DFT results

compound, space group, system, functional, distance between the In-N neighbours that the load stretches most (at 17.5% shear strain) [Å], distance between the In-N neighbours that the load stretches most (at 21% shear strain) [Å], distance between the In-N neighbours that the load stretches most (at 24.5% shear strain) [Å], distance between the In-N neighbours that the load stretches most (at 26.2% shear strain) [Å], distance between the In-N neighbours that the load stretches most (at 28% shear strain) [Å]
indium nitride, "P6₃mc, #186", "wurtzite-type, sheared along [1̄21̄0] on (101̄0) with the remaining stresses relaxed to zero", r2SCAN, 2.183, 2.188, 2.193, 2.196, 2.198